the dissociation of adsorbed IrHF5 into adsorbed IrF5 and H on the Al/Ir-terminated IrAl(110) surface was studied in RPBE//rev-vdW-DF2 (remark: this method puts whole depositions too far uphill), where its reaction energy E_rxn, non-interacting separate adsorbates equals -0.96 eV.